formula, space group, functional, result
CrSe₆Ti₂, "C2/m, No. 12", r2SCAN+rVV10, nearest neighbours (Ti–Se) 2.49 Å; nearest neighbours (Cr–Se) 2.51 Å
La2Ir4AlSi3, P-4m2, DFT (r2SCAN), nearest neighbours (Ir–Si) 2.44 Å; nearest neighbours (Ir–Al) 2.50 Å; nearest neighbours (La–Ir) 3.17 Å
Mg₂Te₆Tl₃U, "C2/m, No. 12", r2SCAN+rVV10, nearest neighbours (Mg–Te) 2.99 Å; nearest neighbours (U–Te) 3.00 Å; nearest neighbours (Tl–Te) 3.39 Å
CuZn2IrO6, P21/c, r2SCAN+U, nearest neighbours (Cu–O) 1.85 Å; nearest neighbours (Ir–O) 1.89 Å; nearest neighbours (Zn–O) 1.99 Å
CaCrF₆, "Fm3̄m, No. 225", r2SCAN+U, nearest neighbours (Cr–F) 1.82 Å; nearest neighbours (Ca–F) 2.25 Å
InMg₂Sr₆, "Fmmm, No. 69", DFT (r2SCAN), nearest neighbours (Sr–In) 3.53 Å; nearest neighbours (Sr–Mg) 3.57 Å
Ca₂PdPt₄Sb₃, "P4̄m2, No. 115", DFT (r2SCAN), nearest neighbours (Pt–Sb) 2.52 Å; nearest neighbours (Pd–Pt) 2.68 Å; nearest neighbours (Ca–Pt) 3.31 Å
AgGePd₁₄, "Amm2, No. 38", DFT (r2SCAN), nearest neighbours (Pd–Ge) 2.71 Å; nearest neighbours (Pd–Ag) 2.74 Å; nearest neighbours (Pd–Pd) 2.74 Å
C10H14N2O4Se, P21, r2SCAN+rVV10, nearest neighbours (C–Se) 1.98 Å
GePd₅Zr, "P4/mmm, No. 123", DFT (r2SCAN), nearest neighbours (Pd–Ge) 2.52 Å; nearest neighbours (Pd–Pd) 2.82 Å; nearest neighbours (Zr–Pd) 2.82 Å
Ni2Pd3Pt3, Pmmm, DFT (r2SCAN), nearest neighbours (Ni–Pt) 2.71 Å; nearest neighbours (Pd–Pd) 2.71 Å; nearest neighbours (Pd–Pt) 2.71 Å
Cl₆InNaTi, "P312, No. 149", r2SCAN+U+rVV10, nearest neighbours (Ti–Cl) 2.36 Å; nearest neighbours (Na–Cl) 2.73 Å; nearest neighbours (In–Cl) 3.05 Å
potassium hexafluoroarsenate(V), "R3̄m, No. 166", DFT (r2SCAN), nearest neighbours (As–F) 1.74 Å; nearest neighbours (K–F) 2.85 Å
Zr2AgZn2, P4/mbm, DFT (r2SCAN), nearest neighbours (Zn–Zn) 2.50 Å; nearest neighbours (Ag–Zn) 2.65 Å; nearest neighbours (Zr–Zn) 2.77 Å
FeTa₂V, "P4/mmm, No. 123", DFT (r2SCAN), nearest neighbours (Ta–Fe) 2.66 Å; nearest neighbours (Ta–V) 2.72 Å
Al₂SbY₅, "I4/mcm, No. 140", DFT (r2SCAN), nearest neighbours (Al–Al) 2.85 Å; nearest neighbours (Y–Al) 3.07 Å; nearest neighbours (Y–Sb) 3.31 Å
Cl₆LiTbTl₂, "P2₁/c, No. 14", r2SCAN+rVV10, nearest neighbours (Li–Cl) 2.55 Å; nearest neighbours (Tb–Cl) 2.63 Å; nearest neighbours (Tl–Cl) 3.21 Å
Cl₇Li₃Zr, "Cm, No. 8", r2SCAN+rVV10, nearest neighbours (Li–Cl) 2.25 Å; nearest neighbours (Zr–Cl) 2.42 Å
MgMoPt6, P4/mmm, DFT (r2SCAN), nearest neighbours (Mo–Pt) 2.74 Å; nearest neighbours (Pt–Pt) 2.74 Å; nearest neighbours (Mg–Pt) 2.78 Å
PtRhW, "I4mm, No. 107", DFT (r2SCAN), nearest neighbours (W–Rh) 2.67 Å; nearest neighbours (Pt–Pt) 2.76 Å
La6Ge2AsS3, C2/m, r2SCAN+rVV10, nearest neighbours (La–Ge) 3.00 Å; nearest neighbours (La–S) 3.03 Å; nearest neighbours (La–As) 3.04 Å
HfInMgZr, "P4/nmm, No. 129", DFT (r2SCAN), nearest neighbours (Hf–Hf) 3.12 Å; nearest neighbours (Mg–Mg) 3.12 Å; nearest neighbours (Zr–In) 3.12 Å
Br₆LaNaPb, "P3̄1c, No. 163", r2SCAN+rVV10, nearest neighbours (Na–Br) 2.92 Å; nearest neighbours (La–Br) 2.94 Å; nearest neighbours (Pb–Br) 3.02 Å
B₄Mn₃Mo₃, "Amm2, No. 38", DFT (r2SCAN), nearest neighbours (B–B) 1.79 Å; nearest neighbours (Mn–B) 2.23 Å; nearest neighbours (Mo–B) 2.31 Å